Simulation summary

WHf4N4 [I4/m] by DFT (PBEsol) => density of states N(E) averaged over approximately EF ± 0.2 eV 0.186 states/eV per atom
Al2NiPt2Ru3 [P4/mmm], +5.4% shear strain between [001] and [110] by HSE06 hybrid DFT => theoretical Eg 0.00 eV
Li3RhLa4 [Pmm2], on the lattice of La4RhCu3 by PBEsol+DMFT => highest long-lived on-site d-electron moment in the paramagnetic (PM) phase 0.034 μ_B, largest instantaneous d-shell moment m_inst 1.179 μ_B, quasiparticle mass enhancement 1/Z 1.008
NbPt3 [Pm-3m], +1.5% uniaxial strain along [001] by SOGGA => density of states N(E) averaged over approximately EF ± 0.2 eV 1.328 states/eV per atom, average vF 2.560 10⁵ m/s, strain energy 2.331 meV atom⁻¹, uniaxial stress (tension positive) 3.447 GPa
Zr2S [P63/mmc], at 2.5 GPa by r2SCAN meta-GGA => density of states N(E) averaged over approximately EF ± 0.2 eV 0.382 states/eV per atom
Hf4NbS8Te2 [P3m1] by r2SCAN+rVV10 => a-axis length 3.637 Å, c-axis lattice parameter 30.55 Å, calculated density 6.258 g cm⁻³, average nearest-neighbour interatomic distance 2.572 Å, minimum first-shell distance around Te 2.826 Å, maximum first-shell bond length around tellurium 2.865 Å
Rh3Mn2Sb [P-3m1], -1.5% biaxial strain in the (0001) plane by PET-OMat-S (machine-learned potential) => cell volume per atom 14.9 Å³ per atom
Rh2In3 [P-3m1] by DFT (PBEsol) => density of states N(E) averaged over approximately EF ± 0.2 eV 0.643 states/eV per atom, Hill shear modulus 48.23 GPa, Young's modulus (Voigt–Reuss–Hill average) 129.0 GPa, C11 197.4 GPa, C12 101.1 GPa, C13 86.29 GPa